Crystal, Space group, Method, Result
MgHgSeS, R3m, r²SCAN+rVV10, D_calc 5.44 g/cm³; E_hull (compound itself excluded from the hull) 99 meV atom⁻¹; E_coh 2.96 eV per atom
Ho2NiSi3, P6/mmm, DFT-r2SCAN, D_calc 7.24 g/cm³; E_hull (compound itself excluded from the hull) -16 meV atom⁻¹; Fermi-level density of states 0.35 per eV per atom
BaAg12, I4/mmm, DFT-r2SCAN, D_calc 9.22 g/cm³; E_hull (compound itself excluded from the hull) 19 meV atom⁻¹; E_coh 2.86 eV per atom; Fermi-level density of states 0.27 per eV per atom
La4AsTe7, P-4m2, r²SCAN+rVV10, D_calc 6.83 g/cm³; E_hull (compound itself excluded from the hull) 12 meV atom⁻¹; E_coh 4.73 eV per atom; Fermi-level density of states 0.15 per eV per atom